Computed values

[PBEsol] diamond-cubic Ge (Fd-3m), Al on Ge's site next to interstitial Li, at the measured lattice, charge 0, C3v symmetry: defect bond length d_Li-Al from a single-k-point calculation in the 64-site supercell = 2.555 Å, mean bond length d_Al–Ge from the defect Al to its 4 nearest Ge atoms (64-atom host supercell, 1×1×1 k-mesh) = 2.464 Å